Calculated properties

hybrid DFT (HSE06) gives ZnGa2SnP4 in Pm, #6 a ΔE_f of -0.4 eV/atom.
DFT (r2SCAN) predicts that CuBe2BS4 in Pc has an average volume per atom of 14 Å3/atom.
derived from HSE06 and from r2SCAN's bands fitted to HSE06's (with spin-orbit coupling) predicts that Ba2Mg2SnN4 in Ibam, #72 (temperature: 300, bands: hse06, carriers: electrons, doping: 19) has a calculated E_g^SOC of 2.69 eV.
DFT (r2SCAN) gives BeNiN in P-6m2, #187 a total magnetic moment per atom of 0.3 μ_B/atom.
r2SCAN+rVV10 gives Ca2TaON2 in P-3m1, #164 a ΔE_f of -2.1 eV/atom.
DFT (PBEsol) gives BaRu2B2 in I4/mmm an electrical resistivity of a square nanowire 8 nm wide at 300 K of 95.4 μΩ-cm.
r2SCAN+rVV10 gives AgIn5Te8 in P-42m, #111 a volumetric mass density of 5.78 g/cm3, an energy relative to the most stable decomposition products of -9 meV/atom and an E_coh per atom of 3.00 eV/atom.
DFT (r2SCAN) gives PbNbSe2 in P6_3/mmc, #194 a volumetric mass density of 7.70 g/cm3, an energy relative to the most stable decomposition products of -13 meV/atom, an E_coh per atom of 4.41 eV/atom and an electronic density of states at the Fermi level N(E_F) of 0.45 per eV per atom.
DFT (r2SCAN) predicts that NiSiSe in Pca21 has an optical permittivity ε_opt of 24.05, a lowest optical phonon frequency of 130 cm-1, a highest optical phonon frequency for q → 0 including the nonanalytic term of 413 cm-1, a highest principal index of refraction of 4.91 and a ⟨Z*⟩(Ni) of -2.78 e.
DFT (r2SCAN) predicts that AgCu2AsTe4 in I-42m, #121 has a calculated band-gap energy of 0.0 eV.
hybrid DFT (HSE06) gives DyCuOTe in P4/nmm (remark: 4f levels left out) a calculated band-gap energy of 2.1 eV.
G0W0@r2SCAN predicts that SrBrO2(ClO2) in Cm, #8 has a lowest direct E_g^QP (G0W0 from r2SCAN) of 4.40 eV and a lowest direct bandgap relative to the fundamental bandgap (one-shot GW from r2SCAN) of 0.10 eV.